amorphous InGaZnO4 of low density (5.24 g/cm³), H atom (neighbours Zn at 1.74 Å (which has 3 O), Zn at 1.76 Å (4 O); nearest O at 2.39 and 2.49 Å) with the most spin in its sphere at interstitial H (charge 0; as H on metal; nearest metals Zn at 1.7 Å, Zn at 1.8 Å, In at 3.0 Å, Zn at 3.1 Å and Ga at 3.5 Å) by LAK on r²SCAN geometries (remark: a learned potential made the glass; the structure isn't a minimum in HSE06; this form is never the stable one in HSE06) → s-channel spin population in the atom's projector augmented-wave sphere 0.187 electrons